[PBEsol] HgCdTe2 in P3m1: lowest q = 0 optical phonon frequency ν_opt (minus sign if imaginary) = 22.11 cm^-1
[PBEsol] NbTa2C3 in I4/mmm, [100], [001] shear strain component = +1.5%: density of states within about 0.2 eV of the Fermi energy = 0.278 states/eV per atom, strain energy Es = 1.468 meV/atom, shear stress component = 2.837 GPa